Calculated properties

GaSe, sheet, two layers, parallel, Se over a deeper Se
functional: MVS
calculated bandgap energy: 2.66 eV

ZrCd6 [Fm-3m]
functional: r²SCAN
formation energy: -0.01 eV per atom

InCdNaS3 [Cm]
functional: r²SCAN
electron effective mass m*: 0.24 m0

PtW [Pmma]
functional: r²SCAN
DOS within ~0.4 eV of EF: 0.554 states/eV per atom

WSTe, sheet, two layers, parallel, S over W
functional: LDA
remark: doubtful: the gap is so narrow that the bands may be crossed or inverted
calculated smallest valence-to-conduction band gap at the same k-point: 0.643 eV

CrFePt6 [Pmma], 2 + 2 superlattice
functional: WC
DOS within ~0.4 eV of EF: 1.092 states/eV per atom
spin polarisation in the vicinity of the Fermi level: 12.94 %
maximum spin magnetic moment on a single atom: 3.344 Bohr magnetons

Cd2Co2AuRhTa2 [P-4m2], 1 + 1 superlattice
functional: WC
net magnetic moment μ: 0.08 μB per atom

B2 AlPd [Pm-3m]
functional: HSE
calculated bandgap energy: 0.00 eV